First-principles data

When NpTlLiF6 (space group P-31c, no. 163) is calculated with r2SCAN+U, the formation energy from the elements is -3.29 eV atom⁻¹.
When PuCa2NaTe4 (space group P2/m, no. 10) is calculated with r2SCAN+rVV10, the formation energy from the elements is -1.62 eV atom⁻¹.
When Ba6AsS2Br3 (space group C2/m) is calculated with r2SCAN+rVV10, the formation energy from the elements is -2.11 eV atom⁻¹.
We ran r2SCAN meta-GGA on PtRuW2 (space group P4/mmm, no. 123) and found that its formation energy from the elements is -0.15 eV atom⁻¹.
When SnAs2 (space group Pbam) is calculated with r2SCAN+rVV10, the formation energy from the elements is -0.05 eV atom⁻¹.
We ran r2SCAN meta-GGA on Al3Y9N2 (space group P-3m1, no. 164) and found that its formation energy from the elements is -0.78 eV atom⁻¹.
We ran r2SCAN meta-GGA on LiC2HO4·H2O (space group P1, no. 1) and found that its formation energy from the elements is -1.30 eV atom⁻¹.
When V6O7F5 (space group P1, no. 1) is calculated with r2SCAN+U, the formation energy from the elements is -2.76 eV atom⁻¹.
We ran r2SCAN meta-GGA on RaXe5F22As2 (space group Fmmm, no. 69) and found that its formation energy from the elements is -1.69 eV atom⁻¹.
When RuZr3N (space group Cmcm, no. 63) is calculated with r2SCAN meta-GGA, the formation energy from the elements is -1.06 eV atom⁻¹.
We ran r2SCAN meta-GGA on YAl (space group Cmcm) and found that its formation energy from the elements is -0.47 eV atom⁻¹.
When LiLa2Pt4Si3 (space group P-4m2) is calculated with r2SCAN meta-GGA, the formation energy from the elements is -1.15 eV atom⁻¹.
When AlPt3Ni (space group Cmcm, no. 63) is calculated with r2SCAN meta-GGA, the formation energy from the elements is -0.60 eV atom⁻¹.
We ran r2SCAN meta-GGA on Mn2CoNa2S6 (space group C2/m, no. 12) and found that its formation energy from the elements is -0.92 eV atom⁻¹.
We ran r2SCAN meta-GGA on SrCa4Pt2 (space group P21/m) and found that its formation energy from the elements is -0.66 eV atom⁻¹.
When GaNiMn2C (space group P4/mmm, no. 123) is calculated with r2SCAN meta-GGA, the formation energy from the elements is -0.13 eV atom⁻¹.
We ran r2SCAN meta-GGA on Cu2PrSi2 (space group I4/mmm, no. 139) and found that its formation energy from the elements is -0.61 eV atom⁻¹.
When PbCaI4 (space group C2/m, no. 12) is calculated with r2SCAN+rVV10, the formation energy from the elements is -1.29 eV atom⁻¹.
We ran r2SCAN meta-GGA on VO2F (space group P31, no. 144) and found that its formation energy from the elements is -2.63 eV atom⁻¹.
We ran r2SCAN+rVV10 on Pa2MnTl2S6 (space group C2/m, no. 12) and found that its formation energy from the elements is -1.31 eV atom⁻¹.
We ran r2SCAN+rVV10 on FrH2Cl3 (space group C2/c, no. 15) and found that its formation energy from the elements is -1.23 eV atom⁻¹.
When MnHgKCl5 (space group C2/c, no. 15) is calculated with r2SCAN+U+rVV10, the formation energy from the elements is -1.43 eV atom⁻¹.
When TaPo2Cl6 (space group P-1) is calculated with r2SCAN+rVV10, the formation energy from the elements is -1.24 eV atom⁻¹.
We ran r2SCAN meta-GGA on La5NiGe3 (space group P63/mcm) and found that its formation energy from the elements is -0.71 eV atom⁻¹.
When Zn6RhMg2 (space group P42/mnm, no. 136) is calculated with r2SCAN meta-GGA, the formation energy from the elements is -0.19 eV atom⁻¹.
We ran r2SCAN meta-GGA on Al3W2Zr4C3 (space group C2/c, no. 15) and found that its formation energy from the elements is -0.60 eV atom⁻¹.
We ran r2SCAN meta-GGA on AuY6Se2S3 (space group C2/m, no. 12) and found that its formation energy from the elements is -1.97 eV atom⁻¹.
We ran r2SCAN meta-GGA on AlAuAg4 (space group Cmmm, no. 65) and found that its formation energy from the elements is -0.09 eV atom⁻¹.
We ran r2SCAN+rVV10 on Tl3SeBr (space group C2/m) and found that its formation energy from the elements is -0.58 eV atom⁻¹.
When BaK8Te6 (space group I-42m, no. 121) is calculated with r2SCAN+rVV10, the formation energy from the elements is -1.27 eV atom⁻¹.
When La2SbTe (space group P4/mmm, no. 123) is calculated with r2SCAN+rVV10, the formation energy from the elements is -1.72 eV atom⁻¹.
We ran r2SCAN+rVV10 on La5Ge2Se2 (space group Cmce) and found that its formation energy from the elements is -1.44 eV atom⁻¹.